{"compound": "o-HfO2", "space_group": "Pca21, #29", "system": "Lu dopant on a Hf site (Lu_Hf)", "method": "HSE", "remark": "shallow levels aren't counted", "lowest charge at which the defect is stable [e]": -1}
{"compound": "α-Al2O3", "space_group": "R-3c, #167", "system": "vacancy-Si pair (V_O–Si_Al)", "method": "HSE", "remark": "Si_Al–v_O(-3) can rearrange into a lower defect; Si_Al–v_O can rearrange into a lower defect; shallow levels aren't counted", "lowest charge at which the defect is stable [e]": -3}